PdSr3Ba in Pm-3m was studied in r2SCAN, where its volume equals 46.6 Å³/atom. Within r²SCAN+rVV10, TcLiCl6 in C2/m is found to have a frequency of the lowest Γ-point optical mode (negative values denote imaginary frequencies) of 66.54 cm⁻¹. Within MACE-MPA-0 (machine-learned potential), AgCu3Cs4 in Pmm2 is found to have a volume of 42.3 Å³/atom. AlPd2HfSr in I-4m2 was studied in MACE-MPA-0 (machine-learned potential) (remark: without LO-TO splitting), where its highest optical phonon frequency at Γ equals 239 cm⁻¹. Within LDA, Y3C2 in P-3m1 is found to have an average DOS within approximately ±0.2 eV of the Fermi level of 0.437 states/eV per atom. pseudobrookite TiGa2O5 was studied in HSE06 (remark: doubtful: it includes the strain energy of another functional's geometry), where its heat of formation equals -2.39 eV atom⁻¹. Within HSE06, HgMg4S2Se3 in R3m is found to have a unit-cell edge length a of 4.163 Å, a c-axis length of 50.90 Å, a mass density of 3.905 g/cm3, an average nearest-neighbor distance of 2.516 Å, a shortest Se–neighbor distance in the first coordination shell of 2.553 Å and a d_max from Se to its first coordination shell of 2.648 Å. RbBaBi in P4/nmm was studied in HSE06, where its theoretical band gap equals 1.03 eV. Ga2CdZr in P4/mmm was studied in r²SCAN+SOC, where its volume equals 18.2 Å³/atom. YOF (yttrium oxyfluoride) in P21/c was studied in r2SCAN, where its average Y-site bond length (7 nearest neighbors) equals 2.295 Å. Within r2SCAN, Bi2Mg2NaK in P4mm is found to have a unit-cell edge length a of 4.808 Å, a c-axis length of 8.186 Å, a mass density of 4.639 g/cm3 and an average nearest-neighbor distance of 3.159 Å. Within HSE06, Cd2KCsAs2 in P4mm is found to have a theoretical band gap of 0.79 eV. AlIn2BAs4 in Amm2 was studied in PET-OMAD-S (machine-learned potential) (remark: without LO-TO splitting), where its highest optical phonon frequency at Γ equals 531 cm⁻¹. Al5InAs3P3 in P3m1 (ε_biax = -1% in the (0001) plane) was studied in PET-OMAD-S (machine-learned potential), where its volume equals 22.1 Å³/atom. BiNa2KO4 in I-42m was studied in HLE17, where its hole effective mass (harmonic mean over directions) equals 2.323 mₑ. NbTa2N3 in P-62c was studied in r2SCAN, where its average DOS within approximately ±0.4 eV of the Fermi level equals 0.116 states/eV per atom, its maximum zone-centre vibrational frequency of the computational cell equals 685.4 cm⁻¹ and its ΔH_mix relative to TaN (P-62m) and NbN (P-62m) equals 0.376 meV per atom. Nb3TaB3C in Cm was studied in r2SCAN, where its heat of formation equals -0.63 eV atom⁻¹. Within r2SCAN, MgHfO3 in R3c is found to have a volume of 11.4 Å³/atom. Pt3TeS2Se3 in P3m1 was studied in rVV10 (remark: without LO-TO splitting), where its highest optical phonon frequency at Γ equals 290 cm⁻¹. BaSe2 (barium diselenide) in I4/mmm was studied in r²SCAN+D3(BJ), where its theoretical direct band gap equals 1.398 eV. CdY2La in P4/mmm was studied in r2SCAN, where its mass density equals 5.751 g/cm3, its average nearest-neighbor distance equals 3.342 Å, its unit-cell edge length a equals 3.675 Å, its c-axis length equals 9.174 Å and its average Cd-site bond length (12 nearest neighbors) equals 3.379 Å. Within PBEsol, GaInZnSe4 in I-4 is found to have a frequency of the lowest Γ-point optical mode (negative values denote imaginary frequencies) of 67.54 cm⁻¹. Within r2SCAN, CuCNTe in R3m is found to have a volume of 23.3 Å³/atom. Nb2TaN3 in P-62c was studied in HISS, where its average DOS within approximately ±0.4 eV of the Fermi level equals 0.083 states/eV per atom, its maximum zone-centre vibrational frequency of the computational cell equals 721.5 cm⁻¹ and its ΔH_mix relative to TaN (P-62m) and NbN (P-62m) equals -5.636 meV per atom. Within PBEsol, InZn2LiO4 in I-42m is found to have a hole effective mass (harmonic mean over directions) of 0.609 mₑ, a VRH shear modulus G of 31.16 GPa, a Young's modulus (Voigt–Reuss–Hill average) of 84.96 GPa, a C11 of 116.1 GPa and a C12 of 94.96 GPa. BiAgCa in P63mc was studied in PBEsol (remark: without LO-TO splitting), where its highest optical phonon frequency at Γ equals 202 cm⁻¹. Within HSE06, Ag2GeS3 in Cc is found to have an average distance from Ge to its 4 nearest neighbors of 2.247 Å. Pb2TiNbO6 in P4/mmm (+1% biaxial strain in the (001) plane) was studied in CHGNet 0.3.0 (machine-learned potential), where its frequency of the lowest Γ-point optical mode (negative values denote imaginary frequencies) equals -109.5 cm⁻¹. CuAu-ordered Ga0.5Al0.5N (at 7.5 GPa) was studied in HSE06+BSE, where its 589 nm refractive index with excitonic contributions included equals 2.363. Within r2SCAN, ordered CdS0.75Se0.25 in I4/mmm (remark: without LO-TO splitting) is found to have a highest optical phonon frequency at Γ of 250 cm⁻¹. TiZrMgO5 in Cmc21 (at 4 GPa) was studied in PBEsol, where its total (electronic + ionic) dielectric constant equals 19.3. Within rVV10, PtSnTiTe6 in P3m1 (remark: without LO-TO splitting) is found to have a highest optical phonon frequency at Γ of 221 cm⁻¹.